Calculated properties

Task: estimate the LAK result for bct Sn (I4/mmm) (-2.4% biaxial strain in the (110) plane).
Answer: density of states within about 0.2 eV of the Fermi energy 0.537 states/eV per atom, average band velocity magnitude at EF 15.20 10⁵ m/s and average in-plane normal stress (+ tensile, − compressive) -0.694 GPa

Task: estimate the GFN1-xTB (tight binding) result for CrNb₂Se₄ (C2/m, no. 12) (uniaxial strain ∥ [100]: -1%).
Answer: density of states within about 0.2 eV of the Fermi energy 1.733 states/eV per atom, ΔE vs. the undeformed cell 0.751 meV/atom and applied uniaxial stress (σ > 0 for tension) -1.319 GPa

Task: estimate the DFT (r2SCAN) result for B2 ZrRu (Pm3̄m, no. 221).
Answer: density of states within about 0.2 eV of the Fermi energy 0.266 states/eV per atom and average band velocity magnitude at EF 7.262 10⁵ m/s

Task: estimate the DFT-PBEsol result for YHg (Pm3̄m, no. 221).
Answer: density of states within about 0.2 eV of the Fermi energy 1.044 states/eV per atom, average band velocity magnitude at EF 3.592 10⁵ m/s, direction-averaged Drude plasma frequency 4.476 eV and direction-averaged resistivity scaling figure of merit (ρ0λ) 12.20 10⁻¹⁶ Ω m²

Q: What does DFT-PBE give for Heusler Co₂FeSi (ε_biax = +0.5% in the (001) plane) (remark: doubtful)?
A: The density of states within about 0.2 eV of the Fermi energy is 0.750 states/eV per atom and the spin polarization around the Fermi energy is -52.43 %.

Task: estimate the DFT-PBE result for RuNiCo (Imm2).
Answer: density of states within about 0.2 eV of the Fermi energy 1.339 states/eV per atom and average band velocity magnitude at EF 2.370 10⁵ m/s

Task: estimate the DFT-PBE result for SnGeCO (P3m1, no. 156) (remark: doubtful).
Answer: density of states within about 0.2 eV of the Fermi energy 0.061 states/eV per atom

Task: estimate the DFT (r2SCAN) result for FeCoNi (I4mm).
Answer: density of states within about 0.2 eV of the Fermi energy 0.822 states/eV per atom, average band velocity magnitude at EF 3.218 10⁵ m/s, spin polarization around the Fermi energy -64.93 % and largest local magnetic moment (spin contribution) 2.819 μB